DFT results

Within DFT-LDA, antipolar orthorhombic (Pbca) ZrO2 with Gd on 12.5% of the cation sites and compensating vacancies on 3.12% of the O sites (clamped to the polar phase's (001) plane at +2% biaxial strain, in its own lowest orientation, one quasi-random Zr28Gd4O62 cell) (remark: not checked against measurements; a more distorted form of the stress-free polar phase is lower) is found to have an energy difference from the polar Pca2_1 film, E − E_film(Pca2_1) of -28.0 meV per formula unit.
charge-compensated Gd-doped HfO2, space group Pbcn (No. 60), 6.25% cation-site doping, 1.56% of O sites vacant (clamped to the polar phase's (001) plane at -2% biaxial strain, in its own lowest orientation, one quasi-random Hf30Gd2O63 cell) was studied in r2SCAN+rVV10 (remark: not checked against measurements), where its energy difference from the polar Pca2_1 film, E − E_film(Pca2_1) equals 53.1 meV per formula unit.
polar orthorhombic Hf0.5Zr0.5O2 (Pca2₁) with N on 3.12% of anion sites, charge-compensated by vacancies on 1.56% of O sites (clamped to the polar phase's (111) plane at +2% biaxial strain, in its own lowest orientation, one quasi-random Hf16Zr16O61N2 cell) was studied in DFT-LDA (remark: not checked against measurements), where its energy difference from the polar Pca2_1 film, E − E_film(Pca2_1) equals 0.0 meV per formula unit.
Within HSE06 on r2SCAN+rVV10 geometries, vacancy-compensated Sc-doped Hf0.5Zr0.5O2 in the antipolar Pbca structure, 12.5% Sc on cation sites, 3.12% V_O on O sites (clamped to the polar phase's (111) plane at -2% biaxial strain, in its own lowest orientation, one quasi-random Hf14Zr14Sc4O62 cell) (remark: not checked against measurements; the polar phase is strongly distorted) is found to have an energy difference from the polar Pca2_1 film, E − E_film(Pca2_1) of 5.2 meV per formula unit.
t-HfO2 (space group P42/nmc) with uncompensated vacancies on 3.12% of the O sublattice (clamped to the polar phase's (001) plane at -2% biaxial strain, in its own lowest orientation, Hf32O62 cell) was studied in DFT (PBEsol) (remark: the same calculation in r2SCAN+rVV10 missed its lab check), where its energy difference from the polar Pca2_1 film, E − E_film(Pca2_1) equals 61.8 meV per formula unit.
La-doped polar orthorhombic ZrO2 (Pca2₁) with La on 6.25% of cation sites and charge-compensating vacancies on 1.56% of O sites (clamped to the polar phase's (001) plane at 0% biaxial strain, in its own lowest orientation, one quasi-random Zr30La2O63 cell) was studied in r2SCAN+rVV10 (remark: not checked against measurements), where its energy difference from the polar Pca2_1 film, E − E_film(Pca2_1) equals 0.0 meV per formula unit.
Ti-doped Pbcn HfO2 (6.25 cat.% Ti) (clamped to the polar phase's (001) plane at 0% biaxial strain, in its own lowest orientation, one quasi-random Hf30Ti2O64 cell) was studied in r2SCAN meta-GGA (remark: not checked against measurements), where its energy difference from the polar Pca2_1 film, E − E_film(Pca2_1) equals 24.5 meV per formula unit.
Within r2SCAN meta-GGA, tetragonal (P42/nmc) Hf0.5Zr0.5O2:Sr with Sr at a cation-site fraction of 6.25% and compensating V_O at an O-site fraction of 3.12% (clamped to the polar phase's (001) plane at +2% biaxial strain, in its own lowest orientation, one quasi-random Hf15Zr15Sr2O62 cell) (remark: the same calculation in r2SCAN+rVV10 missed its lab check; the tetragonal cell is distorted, and is tetragonal only on average) is found to have an energy difference from the polar Pca2_1 film, E − E_film(Pca2_1) of -7.2 meV per formula unit.
Within DFT (PBEsol), antipolar orthorhombic (Pbca) HfO2 with Y on 6.25% of the cation sites and compensating vacancies on 1.56% of the O sites (clamped to the polar phase's (001) plane at -2% biaxial strain, in its own lowest orientation, one quasi-random Hf30Y2O63 cell) (remark: not checked against measurements) is found to have an energy difference from the polar Pca2_1 film, E − E_film(Pca2_1) of -37.3 meV per formula unit.
Within r2SCAN+rVV10, vacancy-compensated La-doped HfO2 in the antipolar Pbca structure, 6.25% La on cation sites, 1.56% V_O on O sites (clamped to the polar phase's (111) plane at +3% biaxial strain, in its own lowest orientation, one quasi-random Hf30La2O63 cell) (remark: not checked against measurements) is found to have an energy difference from the polar Pca2_1 film, E − E_film(Pca2_1) of -14.0 meV per formula unit.
O-deficient, Al-doped monoclinic HfO2 (P21/c), 12.5% of cation sites holding Al and 3.12% of O sites empty for charge neutrality (clamped to the polar phase's (111) plane at 0% biaxial strain, in its own lowest orientation, one quasi-random Hf28Al4O62 cell) was studied in DFT-LDA (remark: not checked against measurements; a more distorted form of the stress-free polar phase is lower), where its energy difference from the polar Pca2_1 film, E − E_film(Pca2_1) equals -6.4 meV per formula unit.
Within DFT (PBEsol), Sr-doped polar orthorhombic Hf0.5Zr0.5O2 (Pca2₁) with Sr on 3.12% of cation sites and charge-compensating vacancies on 1.56% of O sites (clamped to the polar phase's (111) plane at +2% biaxial strain, in its own lowest orientation, one quasi-random Zr16Hf15SrO63 cell) (remark: not checked against measurements) is found to have an energy difference from the polar Pca2_1 film, E − E_film(Pca2_1) of 0.0 meV per formula unit.
Within r2SCAN+rVV10, antipolar orthorhombic (Pbca) HfO2 with Al on 6.25% of the cation sites and Ta on 6.25% of the cation sites (clamped to the polar phase's (001) plane at -2% biaxial strain, in its own lowest orientation, one quasi-random Hf28Al2Ta2O64 cell) (remark: not checked against measurements) is found to have an energy difference from the polar Pca2_1 film, E − E_film(Pca2_1) of -17.8 meV per formula unit.